Computed values

Within HSE06, Sb₃Ga₃N₅As (P3m1) (fixed In₃Ga₃N₅As cell) is found to have an electronic DOS in a window of about ±0.4 eV centered on the Fermi energy of 0.217 states/eV per atom. Within LDA, ZrTi6Sn4 (R-3m) (+1% biaxial strain in the (0001) plane) is found to have an electronic DOS in a window of about ±0.4 eV centered on the Fermi energy of 1.106 states/eV per atom. Within PBEsol, TaVSi6C8 (Pm) is found to have an electronic DOS in a window of about ±0.4 eV centered on the Fermi energy of 0.242 states/eV per atom, a spin polarization near E_F of 0.66 % and a largest single-site spin moment (m_max) of 0.403 μB. Within PBEsol, Fe₅Pt₄Ni₄ (I4/m) (at a pressure of 4 GPa) is found to have an electronic DOS in a window of about ±0.4 eV centered on the Fermi energy of 1.089 states/eV per atom, a spin polarization near E_F of -38.81 % and a largest single-site spin moment (m_max) of 2.716 μB. Co2CuPtPd2Si6 (Pm) was studied in r2SCAN (remark: doubtful: the cells may differ in a second way, such as a distortion that only some of them made, so their differences needn't come from the stated change), where its electronic DOS in a window of about ±0.4 eV centered on the Fermi energy equals 0.287 states/eV per atom. Within r2SCAN, Sn₃Bi₂Se₆ (P3̄1m) (remark: doubtful: the cell's symmetry or starting geometry may have kept it from a lower structure) is found to have an electronic DOS in a window of about ±0.4 eV centered on the Fermi energy of 0.099 states/eV per atom. IrAlO₄ (I4₁md) was studied in r²SCAN-L, where its electronic DOS in a window of about ±0.4 eV centered on the Fermi energy equals 0.326 states/eV per atom. Within r2SCAN, SrLa₂Al₂Ge₄ (P1) (ordered, space group P1) is found to have an electronic DOS in a window of about ±0.4 eV centered on the Fermi energy of 0.419 states/eV per atom and a configurational energy (Cm ordering taken as zero) of -9.497 meV per atom. Within rVV10, AlBNP (P3m1) is found to have an electronic DOS in a window of about ±0.4 eV centered on the Fermi energy of 0.149 states/eV per atom. Within LDA, Ru2Ni6Si3Ge (Pm) is found to have an electronic DOS in a window of about ±0.4 eV centered on the Fermi energy of 0.614 states/eV per atom. Within PBEsol, Ta₁₁Cr (Cmmm) is found to have an electronic DOS in a window of about ±0.4 eV centered on the Fermi energy of 1.244 states/eV per atom. VPd (P4/mmm) was studied in r2SCAN, where its electronic DOS in a window of about ±0.4 eV centered on the Fermi energy equals 0.938 states/eV per atom. HgInGa₄Te₈ (P4̄2m) was studied in PBEsol, where its electronic DOS in a window of about ±0.4 eV centered on the Fermi energy equals 0.353 states/eV per atom. Within PBEsol, FePb₂SeTe₂ (C2/m) (remark: doubtful: the average over energy may be far from the value at the Fermi level itself, and can even change the other way) is found to have an electronic DOS in a window of about ±0.4 eV centered on the Fermi energy of 0.697 states/eV per atom. Within optPBE-vdW, Ta6CN5 (Amm2) is found to have an electronic DOS in a window of about ±0.4 eV centered on the Fermi energy of 0.134 states/eV per atom. Fe₂NiIrGe₈ (Immm) was studied in HSE06, where its electronic DOS in a window of about ±0.4 eV centered on the Fermi energy equals 0.199 states/eV per atom, its spin polarization near E_F equals 15.00 % and its largest single-site spin moment (m_max) equals 1.474 μB. Au₉In₄ (P4̄3m) (+3% biaxial strain parallel to (001), zero out-of-plane strain) was studied in r2SCAN, where its electronic DOS in a window of about ±0.4 eV centered on the Fermi energy equals 0.247 states/eV per atom, its E_strain equals 22.04 meV per atom and its mean in-plane stress σ_∥ (positive = tensile) equals 5.361 GPa. Al₄Zr₂C₅ (R3̄m) (uniaxial strain ∥ [11̄00]: +1%) was studied in LDA, where its electronic DOS in a window of about ±0.4 eV centered on the Fermi energy equals 0.174 states/eV per atom. Within HSE06, VMoAlGe₃ (Cm) is found to have an electronic DOS in a window of about ±0.4 eV centered on the Fermi energy of 0.346 states/eV per atom. Within PBEsol, Os₂Au₅Si (Pbam) (fixed Fe₂Au₅Si cell) is found to have an electronic DOS in a window of about ±0.4 eV centered on the Fermi energy of 0.628 states/eV per atom. Within LDA, Ta2MnPd9 (P4/mmm) is found to have an electronic DOS in a window of about ±0.4 eV centered on the Fermi energy of 0.588 states/eV per atom, a spin polarization near E_F of -2.80 % and a largest single-site spin moment (m_max) of 4.006 μB. YMn₂Co₂ (I4/mmm) (-0.5% (110) biaxial strain) was studied in r2SCAN (remark: doubtful), where its electronic DOS in a window of about ±0.4 eV centered on the Fermi energy equals 0.577 states/eV per atom, its largest single-site spin moment (m_max) equals 3.419 μB, its E_strain equals 0.542 meV per atom and its mean in-plane stress σ_∥ (positive = tensile) equals -1.113 GPa. Ga₂Al₆N₄Sb₃As (Cm) (uniaxial strain ∥ [010]: +4.5%) was studied in optB88-vdW, where its electronic DOS in a window of about ±0.4 eV centered on the Fermi energy equals 0.182 states/eV per atom. Within r²SCAN+SOC, L12 LaSn₃ (Pm3̄m) is found to have an electronic DOS in a window of about ±0.4 eV centered on the Fermi energy of 0.536 states/eV per atom. HfSnTe4 (P-3m1) (at 4 GPa) was studied in BEEF-vdW, where its electronic DOS in a window of about ±0.4 eV centered on the Fermi energy equals 0.427 states/eV per atom. Within rMS-RPBEl, HfTa₂AlC₄ (P1̄) is found to have an electronic DOS in a window of about ±0.4 eV centered on the Fermi energy of 0.186 states/eV per atom. Within r²SCAN+D3(BJ), Zr2NbWS8 (Imm2) is found to have an electronic DOS in a window of about ±0.4 eV centered on the Fermi energy of 0.261 states/eV per atom. Within r2SCAN, TiMnFeGa (P4̄3m) (remark: doubtful) is found to have an electronic DOS in a window of about ±0.4 eV centered on the Fermi energy of 0.595 states/eV per atom, a spin polarization near E_F of -16.19 % and a largest single-site spin moment (m_max) of 3.365 μB. Within optB88-vdW, Y₃PS₂ (C2/c) is found to have an electronic DOS in a window of about ±0.4 eV centered on the Fermi energy of 0.370 states/eV per atom. Within GFN1-xTB (tight binding), NbSi₅CGe₅ (P3m1) (remark: doubtful: it relaxed to a cell whose proportions differ from the given one's by over 8%) is found to have an electronic DOS in a window of about ±0.4 eV centered on the Fermi energy of 0.899 states/eV per atom. VW₄S₆Se₄ (P3m1) was studied in LDA, where its electronic DOS in a window of about ±0.4 eV centered on the Fermi energy equals 0.507 states/eV per atom, its spin polarization near E_F equals 0.75 % and its largest single-site spin moment (m_max) equals 0.400 μB. Within LDA, ZrNi₃Ge₂ (P6₃/mmc) is found to have an electronic DOS in a window of about ±0.4 eV centered on the Fermi energy of 0.636 states/eV per atom.